Relaxed structures from a DFT study of Si3H8 adsorbed on Si-terminated tetragonal WSi2(112) precovered with 4.8 CH3 per nm²

They can include metastable forms and reference structures, such as a clean host or a free molecule. Learned potentials proposed many of the starting structures, and made any amorphous part.

A slab (C6H26Si63W24), relaxed in rev-vdW-DF2 with the first 48 atoms held:
119
Lattice="12.8777 0 0 -3.2607 9.6582 0 0 0 27.5" pbc="T T F"
Si 3.079 3.092 6
Si 9.518 3.092 6
Si -0.154 6.311 6
Si 6.285 6.311 6
Si 3.051 9.531 6
Si 9.49 9.531 6
Si 5.51 2.3 6.67
Si 11.949 2.3 6.67
Si 2.276 5.519 6.67
Si 8.715 5.519 6.67
Si -0.957 8.739 6.67
Si 5.482 8.739 6.67
W 1.479 1.485 7.322
W 7.918 1.485 7.322
W 4.685 4.705 7.322
W 11.124 4.705 7.322
W 1.451 7.924 7.322
W 7.89 7.924 7.322
Si 3.887 0.671 7.973
Si 10.326 0.671 7.973
Si 0.654 3.89 7.973
Si 7.093 3.89 7.973
Si 3.86 7.109 7.973
Si 10.299 7.109 7.973
Si 3.085 3.098 8.643
Si 9.524 3.098 8.643
Si -0.148 6.317 8.643
Si 6.29 6.317 8.643
Si 3.057 9.537 8.643
Si 9.496 9.537 8.643
W 5.493 2.283 9.294
W 11.932 2.283 9.294
W 2.26 5.503 9.294
W 8.699 5.503 9.294
W -0.973 8.722 9.294
W 5.465 8.722 9.294
Si 1.462 1.468 9.946
Si 7.901 1.468 9.946
Si 4.668 4.688 9.946
Si 11.107 4.688 9.946
Si 1.435 7.907 9.946
Si 7.874 7.907 9.946
Si 3.893 0.676 10.616
Si 10.332 0.676 10.616
Si 0.66 3.896 10.616
Si 7.099 3.896 10.616
Si 3.866 7.115 10.616
Si 10.304 7.115 10.616
W 3.086 3.099 11.256
W 9.525 3.101 11.259
W -0.147 6.319 11.263
W 6.291 6.319 11.258
W 3.059 9.538 11.261
W 9.496 9.538 11.257
Si 5.51 2.3 11.888
Si 11.947 2.302 11.888
Si 2.273 5.524 11.888
Si 8.715 5.52 11.889
Si -0.954 8.737 11.887
Si 5.481 8.741 11.887
Si 1.452 1.461 12.784
Si 7.894 1.463 12.795
Si 4.66 4.68 12.787
Si 11.1 4.684 12.8
Si 1.427 7.901 12.809
Si 7.864 7.9 12.788
W 3.906 0.693 13.138
W 10.345 0.691 13.138
W 0.675 3.907 13.14
W 7.111 3.91 13.14
W 3.882 7.128 13.139
W 10.316 7.132 13.14
Si 3.047 3.052 13.865
Si 9.484 3.061 13.872
Si -0.187 6.279 13.883
Si 6.252 6.277 13.87
Si 3.02 9.497 13.875
Si 9.449 9.501 13.866
Si 5.553 2.349 14.511
Si 11.994 2.346 14.511
Si 2.375 5.512 14.502
Si 8.746 5.581 14.511
Si -0.964 8.837 14.5
Si 5.548 8.769 14.508
C 11.974 2.327 16.414
C 5.521 2.362 16.414
C 2.411 5.467 16.403
C 8.725 5.57 16.414
C 5.572 8.752 16.411
C -1.006 8.887 16.4
H 2.081 0.267 16.729
H 3.454 5.365 16.745
H 8.513 0.079 16.79
H 11.266 1.584 16.809
H 4.77 1.666 16.816
H 0.108 2.103 16.791
H 6.515 2.084 16.8
H 11.692 3.327 16.78
H 5.294 3.383 16.765
H 1.811 4.638 16.806
H 7.984 4.861 16.812
H 9.725 5.298 16.788
H 2.02 6.421 16.788
H 8.492 6.583 16.782
H 4.914 7.975 16.824
H -1.789 8.236 16.815
H -0.024 8.571 16.787
H 6.604 8.577 16.756
H -0.628 5.875 17.428
H 2.292 8.754 17.451
Si -0.464 5.784 18.911
Si 2.398 8.513 18.923
H 0.48 4.666 19.214
H 3.45 7.478 19.154
H -1.794 5.458 19.51
H 6.088 0.129 19.576
H -0.674 8.868 19.656
Si 0.351 7.791 19.821
H 0.549 7.576 21.291

A slab (C6H26Si63W24), relaxed in rev-vdW-DF2 with the first 48 atoms held:
119
Lattice="12.8777 0 0 -3.2607 9.6582 0 0 0 27.5" pbc="T T F"
Si 3.079 3.092 6
Si 9.518 3.092 6
Si -0.154 6.311 6
Si 6.285 6.311 6
Si 3.051 9.531 6
Si 9.49 9.531 6
Si 5.51 2.3 6.67
Si 11.949 2.3 6.67
Si 2.276 5.519 6.67
Si 8.715 5.519 6.67
Si -0.957 8.739 6.67
Si 5.482 8.739 6.67
W 1.479 1.485 7.322
W 7.918 1.485 7.322
W 4.685 4.705 7.322
W 11.124 4.705 7.322
W 1.451 7.924 7.322
W 7.89 7.924 7.322
Si 3.887 0.671 7.973
Si 10.326 0.671 7.973
Si 0.654 3.89 7.973
Si 7.093 3.89 7.973
Si 3.86 7.109 7.973
Si 10.299 7.109 7.973
Si 3.085 3.098 8.643
Si 9.524 3.098 8.643
Si -0.148 6.317 8.643
Si 6.29 6.317 8.643
Si 3.057 9.537 8.643
Si 9.496 9.537 8.643
W 5.493 2.283 9.294
W 11.932 2.283 9.294
W 2.26 5.503 9.294
W 8.699 5.503 9.294
W -0.973 8.722 9.294
W 5.465 8.722 9.294
Si 1.462 1.468 9.946
Si 7.901 1.468 9.946
Si 4.668 4.688 9.946
Si 11.107 4.688 9.946
Si 1.435 7.907 9.946
Si 7.874 7.907 9.946
Si 3.893 0.676 10.616
Si 10.332 0.676 10.616
Si 0.66 3.896 10.616
Si 7.099 3.896 10.616
Si 3.866 7.115 10.616
Si 10.304 7.115 10.616
W 3.085 3.1 11.26
W 9.525 3.1 11.258
W -0.148 6.319 11.261
W 6.292 6.319 11.258
W 3.058 9.54 11.258
W 9.497 9.539 11.258
Si 5.508 2.302 11.888
Si 11.948 2.302 11.889
Si 2.275 5.52 11.885
Si 8.715 5.521 11.889
Si -0.957 8.739 11.889
Si 5.482 8.741 11.886
Si 1.454 1.462 12.794
Si 7.892 1.463 12.793
Si 4.658 4.682 12.796
Si 11.099 4.683 12.794
Si 1.426 7.901 12.796
Si 7.865 7.901 12.792
W 3.906 0.691 13.14
W 10.344 0.69 13.137
W 0.673 3.91 13.145
W 7.111 3.91 13.139
W 3.881 7.132 13.133
W 10.317 7.13 13.14
Si 3.045 3.059 13.876
Si 9.481 3.061 13.87
Si -0.19 6.281 13.878
Si 6.249 6.28 13.87
Si 3.017 9.498 13.87
Si 9.453 9.499 13.87
Si 5.555 2.346 14.511
Si 11.978 2.351 14.508
Si 2.323 5.576 14.494
Si 8.748 5.576 14.511
Si -0.926 8.799 14.511
Si 5.522 8.79 14.507
C 5.562 2.327 16.414
C 11.922 2.297 16.409
C 2.37 5.616 16.393
C 8.726 5.561 16.414
C -0.953 8.814 16.414
C 5.511 8.78 16.411
H 3.388 5.37 16.736
H 2.129 6.634 16.742
H 8.519 0.13 16.779
H 2.073 0.174 16.761
H 4.856 1.588 16.819
H 11.173 1.577 16.771
H 0.036 2.013 16.795
H 6.579 2.091 16.769
H 5.297 3.328 16.792
H 11.679 3.3 16.794
H 1.656 4.902 16.827
H 7.981 4.855 16.809
H 9.725 5.282 16.787
H 8.499 6.574 16.785
H -1.696 8.111 16.818
H 4.786 8.057 16.814
H 0.045 8.548 16.799
H 6.518 8.528 16.78
H 2.266 2.569 17.534
H -0.693 5.563 17.467
Si -0.411 5.71 18.928
Si 2.377 2.872 18.994
H 0.606 6.789 19.106
H 3.471 3.872 19.184
H -1.676 6.129 19.606
H 2.753 1.611 19.704
H -0.705 2.65 19.725
Si 0.356 3.696 19.866
H 0.563 3.932 21.331

A slab (C6H26Si63W24), relaxed in rev-vdW-DF2 with the first 48 atoms held:
119
Lattice="12.8777 0 0 -3.2607 9.6582 0 0 0 27.5" pbc="T T F"
Si 3.079 3.092 6
Si 9.518 3.092 6
Si -0.154 6.311 6
Si 6.285 6.311 6
Si 3.051 9.531 6
Si 9.49 9.531 6
Si 5.51 2.3 6.67
Si 11.949 2.3 6.67
Si 2.276 5.519 6.67
Si 8.715 5.519 6.67
Si -0.957 8.739 6.67
Si 5.482 8.739 6.67
W 1.479 1.485 7.322
W 7.918 1.485 7.322
W 4.685 4.705 7.322
W 11.124 4.705 7.322
W 1.451 7.924 7.322
W 7.89 7.924 7.322
Si 3.887 0.671 7.973
Si 10.326 0.671 7.973
Si 0.654 3.89 7.973
Si 7.093 3.89 7.973
Si 3.86 7.109 7.973
Si 10.299 7.109 7.973
Si 3.085 3.098 8.643
Si 9.524 3.098 8.643
Si -0.148 6.317 8.643
Si 6.29 6.317 8.643
Si 3.057 9.537 8.643
Si 9.496 9.537 8.643
W 5.493 2.283 9.294
W 11.932 2.283 9.294
W 2.26 5.503 9.294
W 8.699 5.503 9.294
W -0.973 8.722 9.294
W 5.465 8.722 9.294
Si 1.462 1.468 9.946
Si 7.901 1.468 9.946
Si 4.668 4.688 9.946
Si 11.107 4.688 9.946
Si 1.435 7.907 9.946
Si 7.874 7.907 9.946
Si 3.893 0.676 10.616
Si 10.332 0.676 10.616
Si 0.66 3.896 10.616
Si 7.099 3.896 10.616
Si 3.866 7.115 10.616
Si 10.304 7.115 10.616
W 3.086 3.101 11.259
W 9.525 3.099 11.256
W -0.147 6.319 11.258
W 6.292 6.319 11.263
W 3.058 9.538 11.257
W 9.497 9.539 11.261
Si 5.508 2.302 11.888
Si 11.949 2.3 11.887
Si 2.277 5.52 11.888
Si 8.712 5.523 11.887
Si -0.958 8.741 11.888
Si 5.485 8.736 11.888
Si 1.454 1.462 12.795
Si 7.891 1.461 12.784
Si 4.661 4.684 12.8
Si 11.098 4.68 12.789
Si 1.426 7.9 12.788
Si 7.865 7.901 12.808
W 3.906 0.69 13.139
W 10.344 0.693 13.139
W 0.673 3.91 13.138
W 7.114 3.907 13.14
W 3.877 7.131 13.14
W 10.32 7.128 13.138
Si 3.045 3.06 13.872
Si 9.485 3.053 13.865
Si -0.187 6.278 13.87
Si 6.251 6.279 13.883
Si 3.01 9.501 13.865
Si 9.457 9.497 13.876
Si 5.555 2.346 14.511
Si 11.986 2.358 14.508
Si 8.804 5.521 14.501
Si 2.307 5.58 14.511
Si -0.9 8.774 14.51
Si 5.47 8.842 14.503
C 5.546 2.319 16.414
C 11.965 2.385 16.41
C 8.855 5.474 16.4
C 2.294 5.558 16.414
C -0.889 8.751 16.414
C 5.424 8.879 16.403
H 8.582 0.264 16.744
H 9.89 5.285 16.728
H 2.088 0.087 16.796
H 4.831 1.584 16.81
H 11.189 1.724 16.823
H 0.072 2.068 16.791
H 6.557 2.074 16.779
H 5.285 3.321 16.792
H -1.093 3.417 16.755
H 8.195 4.696 16.812
H 1.546 4.856 16.811
H 3.293 5.266 16.776
H 8.55 6.457 16.791
H 2.081 6.571 16.793
H -1.581 7.999 16.819
H 4.596 8.278 16.806
H 0.132 8.531 16.765
H 6.378 8.488 16.789
H 5.849 5.845 17.431
H 8.708 8.771 17.448
Si 5.761 6.004 18.915
Si 8.474 8.88 18.922
H 10.696 0.27 19.156
H 4.634 6.936 19.225
H 5.449 4.668 19.51
H -3.128 9.317 19.565
H 8.846 5.812 19.666
Si 7.763 6.832 19.826
H 7.544 7.032 21.294

A slab (C6H26Si63W24), relaxed in rev-vdW-DF2 with the first 48 atoms held:
119
Lattice="12.8777 0 0 -3.2607 9.6582 0 0 0 27.5" pbc="T T F"
Si 3.079 3.092 6
Si 9.518 3.092 6
Si -0.154 6.311 6
Si 6.285 6.311 6
Si 3.051 9.531 6
Si 9.49 9.531 6
Si 5.51 2.3 6.67
Si 11.949 2.3 6.67
Si 2.276 5.519 6.67
Si 8.715 5.519 6.67
Si -0.957 8.739 6.67
Si 5.482 8.739 6.67
W 1.479 1.485 7.322
W 7.918 1.485 7.322
W 4.685 4.705 7.322
W 11.124 4.705 7.322
W 1.451 7.924 7.322
W 7.89 7.924 7.322
Si 3.887 0.671 7.973
Si 10.326 0.671 7.973
Si 0.654 3.89 7.973
Si 7.093 3.89 7.973
Si 3.86 7.109 7.973
Si 10.299 7.109 7.973
Si 3.085 3.098 8.643
Si 9.524 3.098 8.643
Si -0.148 6.317 8.643
Si 6.29 6.317 8.643
Si 3.057 9.537 8.643
Si 9.496 9.537 8.643
W 5.493 2.283 9.294
W 11.932 2.283 9.294
W 2.26 5.503 9.294
W 8.699 5.503 9.294
W -0.973 8.722 9.294
W 5.465 8.722 9.294
Si 1.462 1.468 9.946
Si 7.901 1.468 9.946
Si 4.668 4.688 9.946
Si 11.107 4.688 9.946
Si 1.435 7.907 9.946
Si 7.874 7.907 9.946
Si 3.893 0.676 10.616
Si 10.332 0.676 10.616
Si 0.66 3.896 10.616
Si 7.099 3.896 10.616
Si 3.866 7.115 10.616
Si 10.304 7.115 10.616
W 3.086 3.1 11.256
W 9.525 3.101 11.259
W -0.147 6.319 11.262
W 6.291 6.319 11.258
W 3.059 9.538 11.261
W 9.496 9.538 11.256
Si 5.51 2.3 11.888
Si 11.948 2.302 11.887
Si 2.273 5.524 11.888
Si 8.715 5.52 11.888
Si -0.954 8.737 11.887
Si 5.48 8.741 11.887
Si 1.452 1.461 12.785
Si 7.894 1.462 12.795
Si 4.659 4.68 12.787
Si 11.1 4.684 12.799
Si 1.427 7.901 12.809
Si 7.864 7.899 12.789
W 3.905 0.693 13.138
W 10.346 0.691 13.137
W 0.674 3.907 13.14
W 7.111 3.91 13.14
W 3.882 7.128 13.14
W 10.315 7.131 13.14
Si 3.047 3.052 13.865
Si 9.484 3.06 13.871
Si -0.188 6.278 13.883
Si 6.253 6.276 13.87
Si 3.02 9.496 13.876
Si 9.449 9.501 13.866
Si 5.553 2.349 14.51
Si 11.991 2.349 14.511
Si 2.375 5.511 14.504
Si 8.752 5.575 14.512
Si -0.963 8.835 14.499
Si 5.553 8.764 14.507
C 11.975 2.332 16.414
C 5.519 2.368 16.414
C 2.401 5.457 16.405
C 8.737 5.56 16.415
C 5.588 8.748 16.409
C -1.004 8.883 16.399
H 2.085 0.263 16.729
H 6.624 8.578 16.747
H 8.526 0.072 16.791
H 11.241 1.616 16.812
H 4.756 1.687 16.817
H 0.101 2.068 16.787
H 6.507 2.073 16.802
H 11.733 3.342 16.782
H 5.312 3.394 16.761
H 1.794 4.629 16.8
H 8.007 4.841 16.813
H 3.441 5.347 16.753
H 9.741 5.299 16.784
H 2.012 6.41 16.794
H 8.492 6.569 16.787
H 4.938 7.966 16.827
H -1.788 8.233 16.813
H -0.023 8.564 16.783
H 2.304 8.742 17.384
H -0.62 5.895 17.482
Si 2.426 8.559 18.864
Si -0.445 5.846 18.966
H 3.477 7.53 19.125
H 0.493 4.731 19.295
H 6.128 0.199 19.459
H -1.774 5.548 19.584
H -0.634 8.951 19.636
Si 0.389 7.874 19.813
H 0.608 7.695 21.284

A slab (C6H26Si63W24), relaxed in rev-vdW-DF2 with the first 48 atoms held:
119
Lattice="12.8777 0 0 -3.2607 9.6582 0 0 0 27.5" pbc="T T F"
Si 3.079 3.092 6
Si 9.518 3.092 6
Si -0.154 6.311 6
Si 6.285 6.311 6
Si 3.051 9.531 6
Si 9.49 9.531 6
Si 5.51 2.3 6.67
Si 11.949 2.3 6.67
Si 2.276 5.519 6.67
Si 8.715 5.519 6.67
Si -0.957 8.739 6.67
Si 5.482 8.739 6.67
W 1.479 1.485 7.322
W 7.918 1.485 7.322
W 4.685 4.705 7.322
W 11.124 4.705 7.322
W 1.451 7.924 7.322
W 7.89 7.924 7.322
Si 3.887 0.671 7.973
Si 10.326 0.671 7.973
Si 0.654 3.89 7.973
Si 7.093 3.89 7.973
Si 3.86 7.109 7.973
Si 10.299 7.109 7.973
Si 3.085 3.098 8.643
Si 9.524 3.098 8.643
Si -0.148 6.317 8.643
Si 6.29 6.317 8.643
Si 3.057 9.537 8.643
Si 9.496 9.537 8.643
W 5.493 2.283 9.294
W 11.932 2.283 9.294
W 2.26 5.503 9.294
W 8.699 5.503 9.294
W -0.973 8.722 9.294
W 5.465 8.722 9.294
Si 1.462 1.468 9.946
Si 7.901 1.468 9.946
Si 4.668 4.688 9.946
Si 11.107 4.688 9.946
Si 1.435 7.907 9.946
Si 7.874 7.907 9.946
Si 3.893 0.676 10.616
Si 10.332 0.676 10.616
Si 0.66 3.896 10.616
Si 7.099 3.896 10.616
Si 3.866 7.115 10.616
Si 10.304 7.115 10.616
W 3.086 3.1 11.258
W 9.524 3.099 11.258
W -0.148 6.319 11.258
W 6.292 6.32 11.259
W 3.058 9.539 11.258
W 9.497 9.539 11.262
Si 5.509 2.301 11.887
Si 11.949 2.299 11.887
Si 2.276 5.521 11.887
Si 8.713 5.522 11.887
Si -0.959 8.741 11.887
Si 5.483 8.739 11.889
Si 1.453 1.462 12.8
Si 7.892 1.462 12.788
Si 4.66 4.682 12.793
Si 11.098 4.681 12.789
Si 1.426 7.901 12.792
Si 7.866 7.902 12.802
W 3.907 0.691 13.137
W 10.344 0.692 13.143
W 0.673 3.911 13.136
W 7.112 3.909 13.139
W 3.878 7.129 13.139
W 10.319 7.128 13.14
Si 3.045 3.059 13.87
Si 9.48 3.059 13.868
Si -0.187 6.276 13.87
Si 6.249 6.279 13.873
Si 3.016 9.499 13.87
Si 9.456 9.499 13.881
Si 5.552 2.349 14.51
Si 11.966 2.38 14.504
Si 2.32 5.566 14.51
Si 8.769 5.553 14.505
Si -0.894 8.768 14.503
Si 5.501 8.806 14.511
C 5.542 2.339 16.414
C 11.947 2.444 16.405
C 8.756 5.539 16.406
C 2.308 5.554 16.413
C -0.864 8.755 16.406
C 5.471 8.77 16.414
H -1.106 3.485 16.723
H 2.121 0.098 16.775
H 8.566 0.129 16.803
H 4.808 1.625 16.817
H 11.168 1.798 16.833
H 0.054 2.135 16.793
H 6.546 2.072 16.781
H 5.304 3.35 16.783
H 1.59 4.824 16.815
H 8.048 4.8 16.81
H 3.318 5.308 16.782
H 9.768 5.316 16.781
H 8.476 6.543 16.763
H 2.048 6.559 16.784
H -1.553 8.007 16.825
H 4.687 8.1 16.796
H 6.451 8.424 16.781
H 0.161 8.539 16.75
H 8.885 8.92 17.384
Si 8.714 9.118 18.86
H 1.519 1.56 19.015
H 10.845 0.422 19.061
H 6.94 6.48 19.289
H 9.299 6.11 19.741
Si 1.056 0.363 19.782
H -1.112 9.004 19.781
Si 8.172 7.079 19.887
H 0.794 0.776 21.194
H 7.932 7.31 21.343
